Calculated properties

Crystal; System; Theory; Remark; Result
normal Si–N bond at the polar-face nitrided SiO2/4H-SiC interfaces; 0.3 Å into the amorphous SiO2 from interface 1, the Si face, (0001), of 4H-SiC against nitrided SiO2, total charge 0, reaction: Si-N + NH3 → Si-NH2 + H-N; RPBE; "one path at one site in one model; more than one step, with one saddle converged; not checked against measurements"; "forward energy barrier 2.71 eV; activation energy of the reverse reaction 0.78 eV"
Si dangling bond back-bonded to two Si and one O near the SiO2/Si(001) interface; 1.2 Å into the Si from interface 1, total charge 0, reaction: Si-Cl + H2O → Si-OH + HCl; r2SCAN+rVV10; "one path at one site in one model; an end point may not be fully relaxed; not checked against measurements"; "forward energy barrier 1.21 eV; activation energy of the reverse reaction 0.14 eV; reaction energy (negative = exothermic) 1.07 eV"
a Ge dangling bond (backed by two Ge and one O) near the interface of GeO2 on Ge(001); 0.9 Å into the Ge from interface 1, total charge 0, reaction: Ge-H + NH3 → Ge-NH2 + H2; HSE06; "one path at one site in one model; the bonds that change differ from those named; an end point may not be fully relaxed; may include a change elsewhere in the stack; more than one step, with one saddle converged; the path dips below its start; not checked against measurements"; forward energy barrier 1.49 eV
an O vacancy near the interface of amorphous Al2O3 on ZnO(11-20); 5.3 Å into the amorphous Al2O3 from interface 1, total charge +2, reaction: H in the O vacancy + H on a nearby anion → the vacancy + H2; r2SCAN; "one path at one site in one model; the reactants have a lower arrangement; not checked against measurements"; "forward energy barrier 0.17 eV; reaction energy (negative = exothermic) -0.67 eV"